Computed values

[DFT (r2SCAN)] MnNi2Pt (space group I-4m2, no. 119): density of states within about 0.4 eV of the Fermi energy = 0.909 states/eV per atom, spin polarization near EF = -51.86 %, largest atomic spin magnetic moment = 3.850 μ_B
[DFT (r2SCAN)] HfMoSe8Sn2, bismuth substituting for tin (Bi_Sn) in a sheet, 1-in-6 replacement (remark: doubtful: a reported test of magnetic order or of stability may not show what is said of it): density of states within about 0.4 eV of the Fermi energy = 0.256 states/eV per atom
[DFT (LDA)] SnZr2 (space group Pnma, no. 62): density of states within about 0.4 eV of the Fermi energy = 0.896 states/eV per atom
[HSEsol] Sc4AuAg2In (space group R-3m): density of states within about 0.4 eV of the Fermi energy = 0.533 states/eV per atom
[hybrid DFT (HSE06)] CuGaPd2Sc4 (space group R-3m, no. 166): density of states within about 0.4 eV of the Fermi energy = 0.477 states/eV per atom
[HSE12s] C5HfTi4 (space group I4/m, no. 87): density of states within about 0.4 eV of the Fermi energy = 0.099 states/eV per atom
[DFT (PBEsol)] FePt2Ta (space group P4/mmm, no. 123), nickel substituting for iron (Ni_Fe), 1-in-8 replacement: density of states within about 0.4 eV of the Fermi energy = 0.567 states/eV per atom, spin polarization near EF = -42.83 %, total magnetization of the cell = 5.434 μ_B, largest atomic spin magnetic moment = 1.202 μ_B
[AM05] SrRhAs (space group P63/mmc), Ba substituting for Sr, 1 in 8: density of states within about 0.4 eV of the Fermi energy = 0.783 states/eV per atom
[rSCAN] PdSn3Sr2 (space group Fmmm, no. 69): density of states within about 0.4 eV of the Fermi energy = 0.419 states/eV per atom
[hybrid DFT (HSE06)] CaCu8Zn4 (space group C2/m, no. 12), mercury substituting for zinc (Hg_Zn), 1-in-8 replacement: density of states within about 0.4 eV of the Fermi energy = 0.286 states/eV per atom
[hybrid DFT (HSE06)] La6In2NO (space group Fm-3m), Ge substituting for In, 1 in 8: density of states within about 0.4 eV of the Fermi energy = 0.396 states/eV per atom
[DFT (PBEsol)] GePt2 (space group P31m, no. 157), gallium substituting for platinum (Ga_Pt) (11-fold site), 1-in-18 replacement: density of states within about 0.4 eV of the Fermi energy = 0.199 states/eV per atom
[rev-vdW-DF2] MoTe8TiW2 (space group P-6m2, no. 187), neutral molybdenum on the tellurium site (Mo_Te) (site 2 of 4), 36-atom supercell: density of states within about 0.4 eV of the Fermi energy = 0.326 states/eV per atom
[hybrid DFT (HSE06)] As2Nb5P4Ta (space group Cm, no. 8), neutral arsenic vacancy (V_As) (site 1 of 2), 36-atom supercell: density of states within about 0.4 eV of the Fermi energy = 0.251 states/eV per atom
[mBEEF] Fe4RhTa (space group F-43m, no. 216), ruthenium substituting for iron (Ru_Fe), 1-in-16 replacement: density of states within about 0.4 eV of the Fermi energy = 0.878 states/eV per atom, spin polarization near EF = -25.43 %, total magnetization of the cell = 33.31 μ_B, largest atomic spin magnetic moment = 2.299 μ_B
[r2SCAN+rVV10] GeMn2Ni (space group P4/mmm, no. 123): density of states within about 0.4 eV of the Fermi energy = 0.638 states/eV per atom, spin polarization near EF = -19.81 %, largest atomic spin magnetic moment = 3.703 μ_B